DFT results

When gaseous CdO (name: cadmium monoxide) is calculated with ωB97X-D3(BJ) (remark: the neutral has a lower form), the interatomic distance d(Cd-O) is 2.064 Å.